Relaxed structures from a DFT study of S on Zn's site at the perfect screw dislocation in ZnS (F-43m)

They can include metastable forms and reference structures, such as a clean host or a free molecule. Learned potentials proposed many of the starting structures, and made any amorphous part.

The defect in the dipole's cell (S289Zn287), relaxed in r2SCAN:
576
Lattice="20.1315 -18.6379 1.9058 19.5898 18.6379 -1.9058 0 0 15.2456" pbc="T T T"
Zn 13.948 9.627 -0.718
Zn 27.168 9.785 -0.714
S 13.951 11.948 -0.719
Zn 24.965 6.658 -0.579
S 18.361 8.898 -0.557
S 24.971 8.988 -0.575
S 22.774 5.85 -0.493
Zn 18.358 6.568 -0.515
Zn 20.552 9.701 -0.512
Zn 16.135 12.756 -0.512
S 20.55 12.031 -0.433
Zn 22.739 12.837 -0.447
S 16.113 15.081 -0.33
S 22.705 15.164 -0.244
Zn 18.289 15.889 -0.22
S 35.024 -0.464 0.138
S 1.896 -0.387 0.118
Zn 37.202 0.345 0.153
Zn 4.069 0.427 0.188
Zn 25.158 -2.707 0.297
Zn 11.927 -2.738 0.4
S 8.478 -0.343 0.393
S 4.027 2.748 0.431
S 29.632 -3.56 0.556
Zn 6.216 3.528 0.611
S 30.125 -0.288 0.653
Zn 32.663 3.533 0.688
S 6.218 5.854 0.665
Zn 29.638 -5.875 0.769
S 32.732 5.868 0.803
Zn 8.428 6.587 0.89
Zn 10.632 9.671 0.947
Zn 9.793 -5.744 1.129
S 10.658 2.674 1.07
S 30.523 2.867 1.08
S 12.852 5.766 1.125
Zn 28.275 6.69 1.114
Zn 31.847 -2.906 1.202
Zn 10.642 0.35 1.159
S 15.059 8.861 1.205
S 28.273 9.017 1.17
S 7.584 -6.522 1.312
Zn 12.868 3.432 1.278
S 26.078 5.892 1.316
Zn 15.057 6.534 1.28
Zn 17.25 9.662 1.342
Zn 23.859 9.748 1.343
S 9.811 -3.414 1.356
Zn 26.07 3.566 1.414
S 19.472 5.807 1.401
Zn 21.662 6.613 1.409
S 21.666 8.943 1.391
S 17.248 11.991 1.396
S 23.859 12.079 1.442
S 17.291 2.672 1.464
S 23.891 2.751 1.542
Zn 19.478 3.478 1.529
Zn 19.436 12.794 1.48
Zn 5.296 -2.656 1.613
S 15.137 -0.461 1.58
S 28.295 -0.469 1.74
Zn 17.321 0.345 1.681
S 19.405 15.12 1.669
Zn 21.584 15.933 1.685
S 21.748 -0.39 1.795
Zn 23.917 0.431 1.792
S 31.607 -0.708 2.023
S 38.327 -0.43 2.023
Zn 0.781 0.386 2.041
Zn 33.819 0.368 2.003
S 19.67 -3.514 2.074
Zn 15.263 -2.765 2.081
Zn 21.854 -2.713 2.104
S 5.177 -0.352 2.077
S 17.552 -15.965 2.349
Zn 19.741 -15.164 2.303
S 17.521 -6.631 2.35
Zn 19.711 -5.841 2.294
S 13.089 -3.55 2.312
S 26.258 -3.506 2.253
Zn 7.345 0.45 2.3
S 19.735 -12.832 2.421
Zn 21.929 -12.04 2.436
S 21.928 -9.708 2.425
Zn 17.532 -8.959 2.447
S 24.11 -6.597 2.368
Zn 28.469 -2.823 2.381
Zn 15.345 -12.053 2.529
Zn 24.125 -8.929 2.495
Zn 26.312 -5.843 2.48
S 33.808 2.66 2.51
S 7.334 2.765 2.529
S 15.336 -9.724 2.581
Zn 13.109 -5.863 2.555
S 28.554 -9.719 2.685
S 30.758 -6.637 2.724
Zn 31.6 6.624 2.735
S 9.539 5.801 2.826
Zn 10.899 -8.888 2.878
Zn 9.539 3.469 2.931
Zn 29.412 3.628 2.908
S 11.74 8.887 2.883
S 10.902 -6.555 2.991
S 29.372 5.949 3.012
Zn 11.747 6.556 3.004
Zn 32.974 -5.932 3.081
Zn 13.951 9.629 3.095
Zn 27.168 9.787 3.099
S 13.955 11.951 3.095
Zn 6.466 -5.763 3.246
S 32.978 -3.615 3.174
S 11.815 -0.519 3.217
S 13.975 2.643 3.217
S 16.167 5.765 3.204
Zn 24.964 6.659 3.226
S 24.971 8.989 3.237
S 27.213 2.818 3.314
Zn 16.171 3.434 3.346
S 22.774 5.851 3.317
Zn 18.359 6.569 3.295
S 18.362 8.899 3.254
Zn 20.553 9.703 3.299
Zn 16.138 12.765 3.298
Zn 8.598 -2.61 3.409
Zn 13.991 0.304 3.436
Zn 22.776 3.524 3.435
S 20.55 12.033 3.378
Zn 22.74 12.838 3.364
S 6.426 -3.43 3.474
Zn 35.135 -2.778 3.489
S 20.593 2.712 3.45
S 16.116 15.091 3.48
S 18.448 -0.424 3.618
S 22.705 15.166 3.565
Zn 18.293 15.897 3.59
S 25.073 -0.366 3.693
Zn 20.627 0.386 3.671
Zn 27.208 0.545 3.666
S 34.973 -0.459 3.87
S 1.895 -0.387 3.923
Zn 37.169 0.341 3.928
S 16.377 -3.544 4.005
S 22.973 -3.482 4.039
Zn 18.556 -2.742 3.958
Zn 4.068 0.428 3.997
Zn 25.165 -2.695 4.121
S 20.857 -15.927 4.195
Zn 23.044 -15.126 4.246
S 20.817 -6.61 4.214
Zn 11.927 -2.738 4.212
S 8.479 -0.342 4.204
S 4.027 2.749 4.242
Zn 16.424 -15.2 4.278
S 23.041 -12.797 4.344
Zn 18.626 -12.072 4.336
Zn 20.824 -8.943 4.326
Zn 16.412 -5.866 4.252
Zn 23.009 -5.816 4.254
S 16.43 -12.861 4.418
S 18.63 -9.737 4.35
S 25.24 -9.686 4.417
S 14.22 -6.638 4.449
S 27.439 -6.591 4.417
S 29.642 -3.486 4.365
Zn 6.217 3.532 4.422
Zn 25.238 -12.017 4.462
Zn 14.221 -8.963 4.501
Zn 32.729 3.463 4.479
S 6.219 5.858 4.476
Zn 27.448 -8.927 4.564
Zn 29.65 -5.823 4.585
S 32.701 5.803 4.61
Zn 8.429 6.595 4.701
S 12.008 -9.679 4.756
Zn 10.631 9.689 4.757
Zn 9.793 -5.743 4.943
S 10.659 2.675 4.882
S 30.461 2.859 4.86
S 12.854 5.766 4.938
Zn 28.26 6.696 4.927
Zn 31.841 -2.771 5.015
Zn 10.643 0.351 4.971
S 15.062 8.861 5.015
S 28.27 9.019 4.989
S 7.584 -6.52 5.125
Zn 12.869 3.433 5.09
S 26.069 5.895 5.129
Zn 15.058 6.534 5.091
S 9.811 -3.413 5.169
Zn 30.274 0.655 5.193
Zn 26.065 3.572 5.213
S 19.472 5.807 5.211
Zn 21.662 6.613 5.22
S 21.665 8.943 5.202
Zn 17.252 9.665 5.153
Zn 23.857 9.749 5.154
S 17.249 11.994 5.205
S 17.291 2.671 5.274
S 23.892 2.744 5.344
Zn 19.478 3.478 5.34
S 23.857 12.08 5.254
Zn 19.436 12.798 5.291
Zn 5.296 -2.655 5.423
S 15.137 -0.463 5.391
Zn 17.321 0.343 5.491
S 19.407 15.125 5.478
Zn 21.586 15.937 5.495
S 21.754 -0.392 5.594
S 28.26 -0.352 5.564
Zn 23.931 0.418 5.578
S 38.315 -0.421 5.807
Zn 0.774 0.388 5.84
S 19.668 -3.518 5.885
Zn 15.262 -2.766 5.892
Zn 21.851 -2.715 5.917
S 31.851 -0.66 5.919
S 5.178 -0.351 5.885
Zn 33.92 0.296 5.873
Zn 19.734 -15.168 6.114
Zn 19.706 -5.846 6.106
S 13.089 -3.551 6.124
S 26.292 -3.463 6.066
Zn 7.346 0.452 6.11
S 17.542 -15.97 6.158
S 19.735 -12.834 6.234
Zn 21.929 -12.037 6.248
S 21.934 -9.704 6.237
S 17.516 -6.641 6.161
S 24.126 -6.581 6.179
Zn 28.496 -2.692 6.181
Zn 15.322 -12.082 6.34
Zn 17.521 -8.972 6.258
Zn 24.131 -8.916 6.306
Zn 26.328 -5.805 6.291
S 33.82 2.631 6.329
S 7.335 2.767 6.339
S 15.323 -9.75 6.391
Zn 13.107 -5.864 6.367
S 28.556 -9.709 6.496
S 30.761 -6.617 6.531
Zn 31.603 6.605 6.55
S 9.54 5.805 6.635
Zn 10.897 -8.89 6.691
Zn 9.539 3.472 6.741
S 11.74 8.893 6.69
S 10.9 -6.558 6.805
Zn 29.321 3.611 6.796
S 29.371 5.917 6.811
Zn 11.747 6.561 6.814
Zn 32.98 -5.916 6.894
Zn 13.953 9.628 6.905
Zn 27.162 9.788 6.915
S 13.96 11.947 6.903
S 32.983 -3.612 6.97
S 11.815 -0.52 7.029
S 13.976 2.641 7.028
S 16.168 5.763 7.015
Zn 24.957 6.658 7.041
S 24.967 8.988 7.049
Zn 6.464 -5.762 7.059
S 27.16 2.791 7.132
S 22.771 5.845 7.127
Zn 18.359 6.569 7.107
S 18.361 8.899 7.065
Zn 20.552 9.704 7.111
Zn 16.141 12.761 7.113
Zn 8.597 -2.611 7.221
Zn 13.991 0.303 7.248
Zn 16.173 3.433 7.157
Zn 22.778 3.516 7.243
S 20.548 12.034 7.19
Zn 22.737 12.84 7.176
S 6.424 -3.429 7.286
Zn 35.134 -2.779 7.311
S 20.594 2.708 7.26
S 16.127 15.083 7.297
S 18.45 -0.427 7.427
Zn 27.139 0.48 7.433
S 22.702 15.168 7.378
Zn 18.299 15.895 7.404
S 25.001 -0.374 7.525
Zn 20.632 0.381 7.475
S 35.072 -0.466 7.736
S 1.896 -0.382 7.724
S 16.375 -3.549 7.816
Zn 18.554 -2.745 7.769
Zn 37.233 0.348 7.758
Zn 4.069 0.431 7.803
S 22.969 -3.489 7.85
Zn 25.158 -2.695 7.93
S 20.857 -15.925 8.004
S 20.816 -6.613 8.024
Zn 11.926 -2.739 8.024
S 8.478 -0.343 8.015
Zn 16.426 -15.202 8.095
Zn 23.045 -15.124 8.056
Zn 18.622 -12.073 8.146
Zn 20.822 -8.945 8.136
Zn 16.408 -5.872 8.063
Zn 23.009 -5.82 8.065
S 4.029 2.752 8.051
S 16.424 -12.864 8.229
S 23.043 -12.794 8.155
S 18.627 -9.739 8.161
S 25.245 -9.678 8.228
S 27.447 -6.574 8.226
S 29.649 -3.446 8.16
Zn 6.218 3.534 8.232
Zn 25.24 -12.01 8.273
Zn 14.216 -8.974 8.311
S 14.217 -6.648 8.26
Zn 32.741 3.453 8.292
S 6.221 5.86 8.286
Zn 27.452 -8.912 8.373
Zn 29.654 -5.787 8.386
S 32.701 5.792 8.424
Zn 8.431 6.599 8.51
S 12.003 -9.7 8.563
Zn 10.631 9.698 8.562
S 10.659 2.674 8.692
S 30.467 2.827 8.663
S 12.855 5.765 8.746
Zn 28.258 6.682 8.739
Zn 9.791 -5.745 8.755
Zn 31.857 -2.727 8.793
Zn 10.642 0.35 8.782
S 15.062 8.858 8.826
S 28.27 9.005 8.795
S 7.581 -6.52 8.938
Zn 12.869 3.431 8.9
S 26.066 5.89 8.941
Zn 15.059 6.532 8.902
S 9.809 -3.415 8.981
Zn 30.275 0.615 9.027
Zn 26.05 3.568 9.043
S 19.471 5.804 9.023
Zn 21.661 6.61 9.032
S 21.664 8.941 9.013
Zn 17.252 9.662 8.966
Zn 23.854 9.749 8.966
S 17.249 11.991 9.021
S 17.292 2.669 9.086
S 23.855 12.08 9.065
Zn 19.435 12.797 9.105
Zn 5.293 -2.653 9.235
S 15.139 -0.465 9.202
S 23.878 2.744 9.164
Zn 19.481 3.474 9.151
Zn 17.323 0.341 9.301
S 19.404 15.123 9.298
Zn 21.583 15.936 9.311
S 21.732 -0.397 9.413
S 28.239 -0.352 9.363
Zn 23.901 0.419 9.409
S 38.356 -0.423 9.634
S 19.665 -3.521 9.697
Zn 15.261 -2.769 9.703
Zn 21.849 -2.719 9.728
S 5.173 -0.35 9.697
Zn 33.936 0.296 9.684
Zn 0.804 0.393 9.657
S 31.866 -0.659 9.792
Zn 19.744 -15.16 9.927
Zn 19.704 -5.848 9.917
S 13.088 -3.556 9.934
S 26.293 -3.462 9.876
Zn 7.343 0.451 9.921
S 17.555 -15.963 9.972
S 19.737 -12.829 10.044
S 21.935 -9.702 10.048
S 17.514 -6.644 9.972
S 24.128 -6.581 9.99
Zn 28.497 -2.681 9.986
Zn 21.931 -12.034 10.058
Zn 17.518 -8.974 10.069
Zn 24.133 -8.914 10.117
Zn 26.33 -5.802 10.102
S 33.826 2.632 10.145
S 7.334 2.766 10.149
Zn 15.322 -12.086 10.154
S 15.32 -9.754 10.203
Zn 13.106 -5.869 10.177
S 28.557 -9.705 10.305
S 30.761 -6.607 10.332
S 9.54 5.802 10.444
Zn 31.604 6.602 10.367
Zn 10.896 -8.898 10.5
S 11.74 8.888 10.494
S 10.899 -6.565 10.613
Zn 9.539 3.469 10.551
Zn 29.33 3.596 10.622
S 29.373 5.905 10.616
Zn 11.746 6.557 10.622
Zn 32.984 -5.914 10.697
Zn 13.951 9.624 10.714
Zn 27.162 9.786 10.72
S 13.958 11.943 10.71
S 32.995 -3.614 10.765
S 11.815 -0.521 10.839
S 13.976 2.641 10.839
S 16.167 5.763 10.827
Zn 6.461 -5.76 10.87
S 27.163 2.788 10.946
S 22.77 5.847 10.941
Zn 18.359 6.566 10.918
Zn 24.957 6.657 10.856
S 18.361 8.896 10.877
S 24.967 8.987 10.859
Zn 20.552 9.701 10.922
Zn 16.136 12.76 10.925
Zn 8.596 -2.61 11.033
Zn 16.173 3.432 10.968
S 20.549 12.031 11.002
Zn 22.738 12.838 10.988
S 6.422 -3.428 11.097
Zn 35.138 -2.777 11.122
Zn 13.992 0.302 11.058
S 20.593 2.709 11.076
Zn 22.777 3.518 11.065
S 16.116 15.083 11.117
S 18.445 -0.428 11.242
Zn 27.138 0.476 11.237
S 22.703 15.166 11.191
Zn 18.289 15.895 11.221
S 24.998 -0.375 11.343
Zn 20.624 0.382 11.296
S 35.099 -0.461 11.547
S 16.373 -3.549 11.627
Zn 18.552 -2.746 11.58
S 1.897 -0.384 11.551
Zn 4.07 0.429 11.621
Zn 37.254 0.354 11.568
S 22.97 -3.489 11.662
Zn 25.162 -2.697 11.741
S 20.865 -15.921 11.816
S 20.815 -6.613 11.835
Zn 11.926 -2.74 11.834
S 8.477 -0.342 11.826
Zn 16.432 -15.202 11.909
Zn 23.051 -15.121 11.867
Zn 20.821 -8.945 11.946
Zn 16.407 -5.872 11.874
Zn 23.008 -5.821 11.874
S 4.029 2.749 11.864
S 16.425 -12.863 12.042
S 23.046 -12.792 11.965
Zn 18.622 -12.071 11.958
S 18.626 -9.738 11.972
S 25.246 -9.679 12.039
S 27.448 -6.577 12.036
S 29.652 -3.45 11.971
Zn 6.218 3.529 12.044
Zn 25.243 -12.01 12.084
Zn 14.215 -8.974 12.123
S 14.215 -6.648 12.071
Zn 32.74 3.454 12.112
S 6.219 5.855 12.098
Zn 27.453 -8.915 12.184
Zn 29.657 -5.794 12.196
S 32.702 5.799 12.24
Zn 8.429 6.589 12.321
S 12.003 -9.702 12.373
Zn 10.631 9.676 12.37
S 10.658 2.674 12.503
S 30.473 2.844 12.492
Zn 28.26 6.686 12.544
Zn 9.79 -5.745 12.563
Zn 31.861 -2.743 12.581
Zn 10.642 0.35 12.592
S 12.853 5.765 12.557
S 15.059 8.859 12.639
S 28.271 9.011 12.599
S 7.582 -6.521 12.746
Zn 12.868 3.432 12.711
Zn 15.057 6.533 12.714
S 9.81 -3.415 12.79
S 19.472 5.805 12.836
S 26.07 5.889 12.751
Zn 21.661 6.612 12.845
S 21.665 8.942 12.825
Zn 17.25 9.66 12.777
Zn 23.856 9.748 12.778
S 17.248 11.988 12.832
Zn 30.276 0.64 12.881
S 17.291 2.671 12.899
Zn 26.072 3.566 12.869
S 23.857 12.079 12.876
Zn 19.435 12.793 12.916
Zn 5.294 -2.655 13.048
S 15.137 -0.463 13.015
S 23.891 2.747 12.98
Zn 19.479 3.476 12.965
Zn 17.322 0.343 13.116
S 19.405 15.119 13.107
Zn 21.584 15.933 13.122
S 21.738 -0.394 13.229
S 28.247 -0.371 13.163
Zn 23.908 0.423 13.227
S 19.664 -3.519 13.507
Zn 15.262 -2.767 13.515
Zn 21.847 -2.717 13.536
S 31.927 -0.649 13.514
S 5.176 -0.351 13.511
S 38.332 -0.425 13.468
Zn 33.974 0.348 13.471
Zn 0.785 0.387 13.479
Zn 19.749 -15.157 13.737
Zn 19.704 -5.847 13.727
S 13.088 -3.552 13.745
S 26.3 -3.47 13.688
Zn 7.345 0.45 13.734
S 17.562 -15.958 13.785
S 17.514 -6.641 13.783
S 24.125 -6.584 13.8
Zn 28.515 -2.712 13.817
S 19.741 -12.826 13.854
Zn 21.934 -12.034 13.869
S 21.934 -9.702 13.858
Zn 17.519 -8.971 13.881
Zn 24.132 -8.918 13.928
Zn 26.328 -5.811 13.912
Zn 15.32 -12.081 13.968
S 15.321 -9.749 14.015
Zn 13.107 -5.865 13.988
S 33.828 2.661 13.972
S 7.334 2.765 13.962
S 28.554 -9.717 14.114
S 30.758 -6.634 14.14
Zn 31.601 6.623 14.181
Zn 10.896 -8.892 14.31
S 9.539 5.8 14.258
S 11.737 8.887 14.31
S 10.9 -6.559 14.423
Zn 9.539 3.468 14.364
S 29.373 5.939 14.421
Zn 11.746 6.556 14.435
Zn 32.976 -5.931 14.503
Zn 29.411 3.624 14.529
S 32.972 -3.629 14.574
S 16.166 5.764 14.639
Zn 6.463 -5.763 14.681
S 11.814 -0.52 14.651
S 13.975 2.642 14.651
Zn 8.597 -2.611 14.844
S 27.199 2.798 14.765
Zn 16.171 3.434 14.78
S 6.424 -3.43 14.908
Zn 35.11 -2.784 14.933
Zn 13.991 0.304 14.87
S 20.595 2.712 14.887
Zn 22.778 3.523 14.873
Zn 27.138 0.497 15.006
S 18.449 -0.424 15.054
Zn 20.628 0.385 15.11
S 25.017 -0.377 15.162
S 16.376 -3.544 15.439
Zn 18.556 -2.742 15.392
S 22.967 -3.49 15.47
S 20.86 -15.926 15.629
S 20.815 -6.611 15.645
Zn 16.428 -15.189 15.718
Zn 23.047 -15.127 15.68
Zn 16.411 -5.866 15.685
Zn 23.007 -5.822 15.684
S 23.04 -12.799 15.778
Zn 18.63 -12.067 15.767
S 18.63 -9.733 15.783
Zn 20.824 -8.943 15.757
S 27.424 -6.615 15.848
S 16.435 -12.851 15.852
Zn 25.237 -12.023 15.896
S 25.234 -9.694 15.85
Zn 14.22 -8.964 15.935
S 14.219 -6.638 15.882
Zn 27.442 -8.945 15.995
S 12.007 -9.68 16.183
